Calculated properties

| formula | symmetry | theory | result |
|---|---|---|---|
| Cs2LiCo(CN)6 | Fm-3m | r2SCAN meta-GGA | shear modulus of elasticity 8.4 GPa; Young's modulus 22.9 GPa; lateral contraction ratio ν 0.37; theoretical density 2.83 g cm⁻³; B 28.5 GPa; universal anisotropy index (5G_V/GR + KV/KR − 6) 2.1 |
| CsRbTl2Br4 | P2/m | r2SCAN+rVV10 shifted to the HSE06 gap | direct absorption edge (α = 1 μm⁻¹) 4.37 eV; calculated blueshift of the absorption onset from the bandgap 0.47 eV; direct absorption edge (α = 10 μm⁻¹) 4.93 eV; 589 nm absorption coefficient due to k-conserving transitions 0.00 per μm; η_max of an ideal 0.5 μm thick solar cell (direct transitions only) 0.0 % |
| CsTlFeBr4 | P2_1/m | r2SCAN+U+rVV10 shifted to the HSE06 gap | long-wavelength limit of the optical refractive index n∞ 1.89; high-frequency dielectric constant 3.58; n(589 nm) 1.95; long-wavelength refractive-index anisotropy 0.043; birefringence at 589 nm 0.046; Abbe number Vd 23 |
| FrFeF3 | C2/m | r2SCAN+U | average atomic basin volume of francium from Bader analysis 35.7 Å^3; average atomic basin volume of iron from Bader analysis 9.7 Å^3; average atomic basin volume of fluorine from Bader analysis 14.6 Å^3 |
| Ti5PdZn4 | Pmmm | r2SCAN meta-GGA | electric field gradient (EFG) Vzz at palladium nuclei 1.65 ×10²¹ V/m²; EFG asymmetry parameter η at the Pd site 0.33; size of the Pd NMR quadrupolar coupling CQ 26.3 MHz; highest-frequency Pd NQR line 7.73 MHz |
| LaPt2Zn9 | I4_1/amd | r2SCAN meta-GGA | CIELAB lightness L* 83; CIE 1976 a* coordinate -1; colour coordinate b* 7; C* value in CIELAB color space 7 |
| C5H6ClN3 | P2_1/c | r2SCAN+rVV10 | electric field gradient (EFG) Vzz at chlorine nuclei 34.4 ×10²¹ V/m²; EFG asymmetry parameter η at the Cl site 0.09; size of the Cl NMR quadrupolar coupling CQ 67.9 MHz; highest-frequency Cl NQR line 34.0 MHz |
| Ba4LuPt3O12 | C2/m | r2SCAN meta-GGA | number of electrons in occupied 5d states per Pt atom 7.6; Pt 5d-band center vs. EF (occupied states) -4.08 eV; number of electrons in occupied 2p states per O atom 5.0; O 2p-band center vs. EF (occupied states) -3.03 eV |